Q: What does r2SCAN give for the Se_Te defect in a sheet of ZrTe (1 in 18) (remark: doubtful)?
A: The substitution energy is -0.78 eV.

Task: estimate the HSE06 result for a neutral O interstitial in YAlGe2O7 in C2 (33-atom cell).
Answer: calculated largest spacing between adjacent energy levels near the Fermi level 4.858 eV and calculated occupied-unoccupied gap 4.858 eV

Q: What does r2SCAN give for ordered In₀.₁₂₅Ga₀.₃₇₅Al₀.₅Sb in C2, #5?
A: The electron effective mass is 0.14 mₑ.

Q: What does PBEsol give for the neutral In_Ga defect (site 1 of 2) in InGa₃Al₂N₆ in P2, #3 (24-atom cell, from the pure elements) (remark: doubtful: it relaxed to a cell whose proportions differ from the given one's by over 8%)?
A: The defect formation energy is 1.61 eV.

Q: What does MS1 give for the Ga_Al defect (site 6 of 7) in Ti₄ZnAl₁₁ in P4mm, #99 (4.55% Ga)?
A: The DOS near E_F (about ±0.4 eV) is 0.355 states/eV per atom.

Task: estimate the SevenNet-l3i5 (machine-learned potential) result for HfIrCoIn in F-43m, #216.
Answer: formation energy from the elements -0.47 eV per atom

Q: What does r²SCAN+rVV10 give for the (110) surface of Ba3Au in Cmcm (4.2 Å film)?
A: The calculated VBM–CBM gap is 0.00 eV.

Q: What does r2SCAN give for a neutral O interstitial in Ag14SnGe in Amm2 (32-atom cell, from the pure elements)?
A: The defect formation energy is -0.66 eV.

Q: What does optB86b-vdW give for an In₂GaN₃(10-10) slab in P-3m1, #164 (5.5 Å film) (remark: doubtful: it includes the strain energy of another functional's geometry)?
A: The γ_surf is 2.02 J m-2.

Q: What does r²SCAN+SOC give for the neutral V_Ge defect (site 1 of 8) in ordered Sn₀.₃₇₅Si₀.₁₂₅Ge₀.₅ in Cm, #8 (48-atom cell) (remark: doubtful: a label or description may not fit the structure that was computed)?
A: The DOS near E_F (about ±0.4 eV) is 0.159 states/eV per atom.

Task: estimate the r2SCAN result for the neutral V_Al defect in CrVO4-type AlPO₄ (48-atom cell, from the pure elements).
Answer: defect formation energy 12.75 eV

Q: What does r2SCAN give for a Na₆OTe₂(10-10) slab in P-3m1, #164 (11.8 Å film)?
A: The conduction band minimum below the vacuum level is 2.89 eV.

Task: estimate the PBEsol result for the neutral V_O defect (site 6 of 12) in PbBi₃Fe₃TiO₁₂ in P1, #1 (40-atom cell, from the pure elements) (remark: not the ground state).
Answer: defect formation energy 2.89 eV

Q: What does SevenNet-l3i5 (machine-learned potential) give for ordered Ba₀.₅Sr₀.₅TlI₃ in R3, #146?
A: The bulk modulus B is 13 GPa.

Q: What does r²SCAN+rVV10 give for the Ta_Pt defect in PtTe in R-3m, #166 (1 in 14)?
A: The substitution energy is 0.33 eV.

Task: estimate the r2SCAN result for a CsSmS₂(11-20) slab in R-3m, #166 (4.2 Å film).
Answer: max. atomic spin moment m_s 5.147 μB

Q: What does LDA give for Y₄ScSe₇ in Cm, #8?
A: The DOS near E_F (about ±0.4 eV) is 0.252 states/eV per atom.

Task: estimate the optB88-vdW result for the neutral V_Se defect (site 1 of 3) in Ba₂HfSe₄ in P2₁/m, #11 (28-atom cell, from the pure elements) (remark: doubtful: it includes the strain energy of another functional's geometry).
Answer: defect formation energy 4.57 eV

Task: estimate the HSE06 result for the (100) surface of BeHgS2 in Pna21 (16.0 Å film).
Answer: calculated VBM–CBM gap 2.70 eV

Task: estimate the HSE06 result for Mo substituting for Ta in Ta2Si in I4/mcm (1 in 16).
Answer: DOS near E_F (about ±0.4 eV) 0.438 states/eV per atom

Task: estimate the HSE06 result for YScCS in R3m, #160.
Answer: calculated VBM–CBM gap 0.38 eV

Q: What does vdW-DF2 give for a BaZnGa(0 1 0) slab in Pnma, #62 (9.7 Å film)?
A: The DOS near E_F (about ±0.2 eV) is 0.603 states/eV per atom.

Q: What does r2SCAN give for the (010) surface of NbVO5 in P21/m (7.4 Å film)?
A: The conduction band minimum below the vacuum level is 5.03 eV.

Task: estimate the rMS-RPBEl result for a (010) thin film of CaY₂Te₃ (about 9 Å thick, with Sr for the outermost Ca).
Answer: E_vac − E_F 2.37 eV